Calculated properties

Formula  Symmetry  Method  Result
Mn2Pt5Cu  I4/mmm  r²SCAN  magnetization 0.87 T; spin polarization at the Fermi level 14 %
RbMgVI6  C2  r2SCAN+U+rVV10  V/N 41.2 A^3/atom